Calculated properties

formula	space group	theory	CIELAB lightness L*	redness (a*)	yellowness (b*)	colour coordinate C* (CIELAB)
Mg3Zr5	Pmm2	r2SCAN	82	1	2	3